Relaxed structures from a DFT study of cyclo[CH2CH2CH2CH2CH2CH2CH2CH] adsorbed on Pt(111)

They can include metastable forms and reference structures, such as a clean host or a free molecule. Learned potentials proposed many of the starting structures, and made any amorphous part.

A slab (C8H15Pt76), relaxed in rev-vdW-DF2 with the first 38 atoms held:
99
Lattice="12.1874 0 0 -6.0937 10.5546 0 0 0 25" pbc="T T F"
Pt 0 0 6
Pt 4.811 0.555 6
Pt 9.622 1.111 6
Pt 2.245 1.667 6
Pt 7.056 2.222 6
Pt -0.321 2.777 6
Pt 4.49 3.333 6
Pt 9.301 3.889 6
Pt 1.924 4.444 6
Pt 6.735 5 6
Pt -0.641 5.555 6
Pt 4.169 6.111 6
Pt -3.207 6.666 6
Pt 1.604 7.222 6
Pt 6.414 7.777 6
Pt -0.962 8.333 6
Pt 3.849 8.888 6
Pt -3.528 9.444 6
Pt 1.283 9.999 6
Pt 3.207 0.37 8.283
Pt 8.018 0.926 8.283
Pt 0.641 1.481 8.283
Pt 5.452 2.037 8.283
Pt 10.263 2.592 8.283
Pt 2.886 3.148 8.283
Pt 7.697 3.703 8.283
Pt 0.321 4.259 8.283
Pt 5.132 4.814 8.283
Pt -2.245 5.37 8.283
Pt 2.566 5.925 8.283
Pt 7.377 6.481 8.283
Pt 0 7.036 8.283
Pt 4.811 7.592 8.283
Pt -2.566 8.147 8.283
Pt 2.245 8.703 8.283
Pt -5.132 9.258 8.283
Pt -0.321 9.814 8.283
Pt 4.49 10.369 8.283
Pt 1.605 0.185 10.541
Pt 11.22 1.298 10.539
Pt 3.854 1.848 10.539
Pt 1.287 2.962 10.539
Pt -1.286 4.072 10.539
Pt 3.539 4.622 10.539
Pt 8.343 5.186 10.54
Pt 0.969 5.739 10.539
Pt 5.78 6.287 10.539
Pt -1.597 6.853 10.541
Pt 3.211 7.405 10.539
Pt -4.166 7.965 10.54
Pt 0.646 8.523 10.539
Pt 5.453 9.073 10.54
Pt -1.915 9.632 10.538
Pt 2.888 10.184 10.538
Pt 6.429 0.763 10.578
Pt 8.64 2.406 10.58
Pt 6.113 3.5 10.58
Pt 0.011 0.011 12.835
Pt 4.818 0.56 12.829
Pt 9.633 1.115 12.827
Pt 2.253 1.678 12.835
Pt -0.305 2.786 12.832
Pt 4.493 3.341 12.827
Pt 9.321 3.91 12.827
Pt 1.93 4.458 12.836
Pt 6.744 5.026 12.828
Pt -0.625 5.572 12.833
Pt 4.175 6.124 12.831
Pt -3.191 6.692 12.835
Pt 1.614 7.23 12.836
Pt 6.425 7.798 12.834
Pt -0.951 8.347 12.837
Pt 3.857 8.896 12.835
Pt -3.519 9.459 12.835
Pt 1.29 10.002 12.829
Pt 7.066 2.236 13.094
H 8.949 3.958 15.091
H 7.033 4.787 15.089
C 6.995 2.069 15.221
H 6.556 1.056 15.268
H 8.947 1.202 15.3
H 5.026 2.899 15.299
H 10.295 2.995 15.677
H 5.409 5.109 15.676
C 8.389 1.994 15.839
C 5.985 3.034 15.839
C 9.252 3.263 15.91
C 6.319 4.533 15.909
H 8.252 1.589 16.864
H 5.784 2.658 16.864
H -2.465 5.006 17.094
H 7.27 6.068 17.092
C 6.866 5.052 17.249
C 9.257 4.016 17.25
H 9.928 3.471 17.937
H 6.009 5.171 17.935
C 7.912 4.19 17.957
H 7.481 3.197 18.176
H 8.107 4.642 18.944

A slab (C8H15Pt76), relaxed in rev-vdW-DF2 with the first 38 atoms held:
99
Lattice="12.1874 0 0 -6.0937 10.5546 0 0 0 25" pbc="T T F"
Pt 0 0 6
Pt 4.811 0.555 6
Pt 9.622 1.111 6
Pt 2.245 1.667 6
Pt 7.056 2.222 6
Pt -0.321 2.777 6
Pt 4.49 3.333 6
Pt 9.301 3.889 6
Pt 1.924 4.444 6
Pt 6.735 5 6
Pt -0.641 5.555 6
Pt 4.169 6.111 6
Pt -3.207 6.666 6
Pt 1.604 7.222 6
Pt 6.414 7.777 6
Pt -0.962 8.333 6
Pt 3.849 8.888 6
Pt -3.528 9.444 6
Pt 1.283 9.999 6
Pt 3.207 0.37 8.283
Pt 8.018 0.926 8.283
Pt 0.641 1.481 8.283
Pt 5.452 2.037 8.283
Pt 10.263 2.592 8.283
Pt 2.886 3.148 8.283
Pt 7.697 3.703 8.283
Pt 0.321 4.259 8.283
Pt 5.132 4.814 8.283
Pt -2.245 5.37 8.283
Pt 2.566 5.925 8.283
Pt 7.377 6.481 8.283
Pt 0 7.036 8.283
Pt 4.811 7.592 8.283
Pt -2.566 8.147 8.283
Pt 2.245 8.703 8.283
Pt -5.132 9.258 8.283
Pt -0.321 9.814 8.283
Pt 4.49 10.369 8.283
Pt 1.605 0.185 10.541
Pt 6.416 0.739 10.539
Pt 11.23 1.303 10.54
Pt 3.849 1.851 10.541
Pt 8.668 2.412 10.539
Pt 1.286 2.965 10.54
Pt 6.092 3.518 10.542
Pt 3.521 4.632 10.539
Pt 8.341 5.181 10.542
Pt 5.772 6.296 10.54
Pt 3.205 7.404 10.536
Pt -4.164 7.957 10.538
Pt 0.643 8.515 10.539
Pt 5.455 9.074 10.541
Pt -1.923 9.62 10.538
Pt 2.889 10.184 10.538
Pt -1.271 4.093 10.577
Pt 0.942 5.737 10.58
Pt -1.59 6.83 10.577
Pt 0.005 0.008 12.838
Pt 4.813 0.573 12.834
Pt 9.628 1.113 12.83
Pt 2.249 1.677 12.837
Pt 7.05 2.229 12.831
Pt -0.311 2.784 12.829
Pt 4.492 3.344 12.836
Pt 9.294 3.893 12.828
Pt 1.933 4.453 12.835
Pt 6.727 5.014 12.836
Pt 4.173 6.121 12.836
Pt -3.216 6.685 12.83
Pt 1.619 7.234 12.826
Pt 6.414 7.791 12.838
Pt -0.956 8.357 12.821
Pt 3.856 8.898 12.834
Pt -3.527 9.457 12.834
Pt 1.291 10.012 12.834
Pt -0.643 5.573 13.078
H 9.38 3.815 14.915
C -0.523 5.686 15.194
H -0.603 7.824 15.207
H 0.576 5.757 15.297
H -2.193 7.077 15.368
H -0.401 3.559 15.455
C -1.144 6.985 15.694
C -0.962 4.406 15.893
H 8.506 5.805 15.942
C 9.752 4.02 15.962
H 9.693 3.034 16.456
C 8.757 4.976 16.625
H 7.815 4.417 16.751
H -0.58 4.486 16.932
C -1.074 7.179 17.234
H -0.755 8.215 17.426
H -3.153 7.638 17.535
H -0.282 6.539 17.661
C -2.986 5.539 17.992
C -2.399 6.957 17.971
H -2.272 4.845 18.47
H 8.326 5.564 18.66
H -2.261 7.285 19.015

A slab (C8H15Pt76), relaxed in rev-vdW-DF2 with the first 38 atoms held:
99
Lattice="12.1874 0 0 -6.0937 10.5546 0 0 0 25" pbc="T T F"
Pt 0 0 6
Pt 4.811 0.555 6
Pt 9.622 1.111 6
Pt 2.245 1.667 6
Pt 7.056 2.222 6
Pt -0.321 2.777 6
Pt 4.49 3.333 6
Pt 9.301 3.889 6
Pt 1.924 4.444 6
Pt 6.735 5 6
Pt -0.641 5.555 6
Pt 4.169 6.111 6
Pt -3.207 6.666 6
Pt 1.604 7.222 6
Pt 6.414 7.777 6
Pt -0.962 8.333 6
Pt 3.849 8.888 6
Pt -3.528 9.444 6
Pt 1.283 9.999 6
Pt 3.207 0.37 8.283
Pt 8.018 0.926 8.283
Pt 0.641 1.481 8.283
Pt 5.452 2.037 8.283
Pt 10.263 2.592 8.283
Pt 2.886 3.148 8.283
Pt 7.697 3.703 8.283
Pt 0.321 4.259 8.283
Pt 5.132 4.814 8.283
Pt -2.245 5.37 8.283
Pt 2.566 5.925 8.283
Pt 7.377 6.481 8.283
Pt 0 7.036 8.283
Pt 4.811 7.592 8.283
Pt -2.566 8.147 8.283
Pt 2.245 8.703 8.283
Pt -5.132 9.258 8.283
Pt -0.321 9.814 8.283
Pt 4.49 10.369 8.283
Pt 1.603 0.185 10.541
Pt 11.218 1.298 10.539
Pt 3.853 1.85 10.538
Pt 1.285 2.964 10.538
Pt -1.288 4.072 10.538
Pt 3.538 4.626 10.538
Pt 8.343 5.186 10.542
Pt 0.966 5.742 10.537
Pt 5.776 6.291 10.537
Pt -1.601 6.856 10.542
Pt 3.208 7.407 10.54
Pt -4.17 7.965 10.54
Pt 0.643 8.526 10.541
Pt 5.451 9.073 10.543
Pt -1.918 9.632 10.537
Pt 2.886 10.185 10.54
Pt 6.428 0.762 10.577
Pt 8.641 2.406 10.581
Pt 6.113 3.501 10.577
Pt 0.007 0.011 12.835
Pt 4.815 0.56 12.826
Pt 9.63 1.117 12.831
Pt 2.248 1.678 12.833
Pt -0.307 2.787 12.829
Pt 4.482 3.349 12.82
Pt 9.318 3.914 12.827
Pt 1.924 4.462 12.834
Pt 6.737 5.029 12.829
Pt -0.627 5.578 12.83
Pt 4.174 6.129 12.833
Pt -3.199 6.692 12.836
Pt 1.611 7.234 12.836
Pt 6.421 7.795 12.838
Pt -0.956 8.349 12.838
Pt 3.852 8.901 12.837
Pt -3.524 9.46 12.835
Pt 1.289 10.009 12.835
Pt 7.056 2.243 13.078
H 9.376 3.805 14.903
C 6.915 2.176 15.196
H 4.894 2.878 15.206
H 6.525 1.148 15.304
H 6.073 4.182 15.352
H 8.911 1.436 15.462
C 5.856 3.154 15.689
C 8.267 2.224 15.895
H 7.729 5.235 15.915
C 9.069 3.52 15.953
H 10.029 3.29 16.449
C 8.448 4.759 16.603
H -2.928 5.496 16.719
H 8.079 1.891 16.936
C 5.652 3.16 17.229
H 4.567 3.16 17.423
H 5.822 5.286 17.506
H 6.032 2.22 17.666
C 6.252 4.371 17.952
C 7.779 4.516 17.972
H 8.234 3.634 18.461
H 8.012 5.368 18.63
H 5.898 4.347 18.997

A slab (C8H15Pt76), relaxed in rev-vdW-DF2 with the first 38 atoms held:
99
Lattice="12.1874 0 0 -6.0937 10.5546 0 0 0 25" pbc="T T F"
Pt 0 0 6
Pt 4.811 0.555 6
Pt 9.622 1.111 6
Pt 2.245 1.667 6
Pt 7.056 2.222 6
Pt -0.321 2.777 6
Pt 4.49 3.333 6
Pt 9.301 3.889 6
Pt 1.924 4.444 6
Pt 6.735 5 6
Pt -0.641 5.555 6
Pt 4.169 6.111 6
Pt -3.207 6.666 6
Pt 1.604 7.222 6
Pt 6.414 7.777 6
Pt -0.962 8.333 6
Pt 3.849 8.888 6
Pt -3.528 9.444 6
Pt 1.283 9.999 6
Pt 3.207 0.37 8.283
Pt 8.018 0.926 8.283
Pt 0.641 1.481 8.283
Pt 5.452 2.037 8.283
Pt 10.263 2.592 8.283
Pt 2.886 3.148 8.283
Pt 7.697 3.703 8.283
Pt 0.321 4.259 8.283
Pt 5.132 4.814 8.283
Pt -2.245 5.37 8.283
Pt 2.566 5.925 8.283
Pt 7.377 6.481 8.283
Pt 0 7.036 8.283
Pt 4.811 7.592 8.283
Pt -2.566 8.147 8.283
Pt 2.245 8.703 8.283
Pt -5.132 9.258 8.283
Pt -0.321 9.814 8.283
Pt 4.49 10.369 8.283
Pt 1.597 0.183 10.538
Pt 6.421 0.737 10.538
Pt 3.851 1.847 10.537
Pt 1.278 2.957 10.539
Pt 6.102 3.51 10.536
Pt -1.283 4.07 10.541
Pt 3.529 4.624 10.541
Pt 8.342 5.172 10.539
Pt 0.964 5.736 10.541
Pt 5.775 6.287 10.541
Pt -1.601 6.847 10.541
Pt 3.211 7.407 10.539
Pt -4.167 7.954 10.541
Pt 0.652 8.517 10.539
Pt 5.457 9.069 10.541
Pt -1.92 9.625 10.539
Pt 11.207 1.291 10.581
Pt 8.678 2.385 10.581
Pt 2.903 10.201 10.574
Pt 4.816 0.56 12.833
Pt 2.26 1.673 12.828
Pt 7.058 2.232 12.828
Pt -0.313 2.786 12.831
Pt 4.497 3.338 12.834
Pt 9.308 3.894 12.835
Pt 1.935 4.446 12.836
Pt 6.744 4.999 12.835
Pt -0.633 5.556 12.838
Pt 4.177 6.107 12.839
Pt -3.198 6.666 12.836
Pt 1.61 7.219 12.835
Pt 6.425 7.765 12.835
Pt -0.958 8.331 12.834
Pt 3.854 8.874 12.829
Pt -3.51 9.438 12.83
Pt 1.281 9.997 12.818
Pt -6.073 10.547 12.828
Pt 9.626 1.103 13.082
H 0.047 0.085 14.903
H 7.66 0.036 15.231
C 9.484 1.153 15.201
H 8.885 2.076 15.306
H 2.996 9.57 15.374
H -0.91 2.304 15.45
C 2.566 10.529 15.707
C 10.819 1.399 15.892
H 4.841 8.899 15.932
C 11.879 0.305 15.953
H 0.582 0.738 16.442
C 5.447 9.52 16.613
H 6.398 8.974 16.726
H 10.568 1.692 16.932
C 2.379 10.492 17.249
H 3 8.453 17.539
H 1.321 10.264 17.452
H 8.649 0.94 17.677
C 3.228 9.442 17.976
C 4.751 9.626 17.986
H 11.104 0.032 18.466
H 5.164 8.847 18.647
H 2.882 9.398 19.023

A slab (C8H15Pt76), relaxed in rev-vdW-DF2 with the first 38 atoms held:
99
Lattice="12.1874 0 0 -6.0937 10.5546 0 0 0 25" pbc="T T F"
Pt 0 0 6
Pt 4.811 0.555 6
Pt 9.622 1.111 6
Pt 2.245 1.667 6
Pt 7.056 2.222 6
Pt -0.321 2.777 6
Pt 4.49 3.333 6
Pt 9.301 3.889 6
Pt 1.924 4.444 6
Pt 6.735 5 6
Pt -0.641 5.555 6
Pt 4.169 6.111 6
Pt -3.207 6.666 6
Pt 1.604 7.222 6
Pt 6.414 7.777 6
Pt -0.962 8.333 6
Pt 3.849 8.888 6
Pt -3.528 9.444 6
Pt 1.283 9.999 6
Pt 3.207 0.37 8.283
Pt 8.018 0.926 8.283
Pt 0.641 1.481 8.283
Pt 5.452 2.037 8.283
Pt 10.263 2.592 8.283
Pt 2.886 3.148 8.283
Pt 7.697 3.703 8.283
Pt 0.321 4.259 8.283
Pt 5.132 4.814 8.283
Pt -2.245 5.37 8.283
Pt 2.566 5.925 8.283
Pt 7.377 6.481 8.283
Pt 0 7.036 8.283
Pt 4.811 7.592 8.283
Pt -2.566 8.147 8.283
Pt 2.245 8.703 8.283
Pt -5.132 9.258 8.283
Pt -0.321 9.814 8.283
Pt 4.49 10.369 8.283
Pt 1.606 0.186 10.541
Pt 6.414 0.738 10.54
Pt 3.845 1.854 10.537
Pt 8.663 2.406 10.54
Pt 6.095 3.52 10.539
Pt 3.529 4.628 10.536
Pt 8.349 5.178 10.541
Pt 0.965 5.738 10.537
Pt 5.778 6.298 10.54
Pt -1.602 6.843 10.537
Pt 3.212 7.408 10.54
Pt -4.167 7.96 10.541
Pt 0.643 8.515 10.539
Pt 5.457 9.081 10.541
Pt -1.924 9.627 10.541
Pt 2.895 10.188 10.538
Pt 11.239 1.317 10.58
Pt 1.266 2.96 10.576
Pt -1.266 4.05 10.582
Pt 0.008 0.008 12.835
Pt 4.817 0.565 12.835
Pt 9.617 1.11 12.822
Pt 2.262 1.674 12.829
Pt 7.051 2.235 12.827
Pt 4.499 3.344 12.836
Pt 9.304 3.906 12.838
Pt 1.945 4.46 12.82
Pt 6.738 5.013 12.836
Pt -0.637 5.576 12.82
Pt 4.181 6.122 12.835
Pt -3.203 6.681 12.836
Pt 1.613 7.235 12.832
Pt 6.422 7.785 12.838
Pt -0.957 8.348 12.835
Pt 3.857 8.893 12.834
Pt -3.522 9.454 12.837
Pt 1.28 10.005 12.831
Pt -0.303 2.794 13.09
H 9.51 1.165 15.024
C -0.051 2.821 15.203
H 9.36 3.585 15.241
H 1.031 2.601 15.252
H 11.76 0.72 15.414
H -1.215 4.67 15.357
H 0.532 4.872 15.367
C -0.284 4.231 15.748
C -0.765 1.663 15.886
C 9.891 1.635 15.972
H 8.056 2.736 16.03
C 9.134 2.954 16.128
H 9.594 0.922 16.762
H -0.334 1.627 16.905
H 9.049 4.802 17.248
C -0.298 4.378 17.286
C 9.347 3.754 17.43
H -0.335 5.465 17.473
H 0.668 4.034 17.695
C -1.445 3.712 18.065
H 8.638 3.369 18.183
H -1.198 2.666 18.302
H -1.508 4.215 19.046
